Computed values

According to r2SCAN+rVV10, the reaction OH* + HexSH → C6H13S* + H2O (HexSH = hexanethiol) on methylated amorphous SiO2 (a model of SiOCH), with 2.8 Si-CH3 and 1.4 OH per nm² (1.45 nm² cell) (remark: one patch of a glass that a learned potential made; the slab may have a lower form) has a Si–S bond length of the newly formed bond in the product of 2.11 Å.